Computed values

| crystal | symmetry | functional | remark | energy per atom referenced to the Pmmn structure [meV/atom] |
|---|---|---|---|---|
| InCuAu2 | I-4m2 | HISS | doubtful: it includes the strain energy of another functional's geometry | -5.68 |
| RhPd3 | Pmmm | PET-OMat-S (machine-learned potential) | - | -41.87 |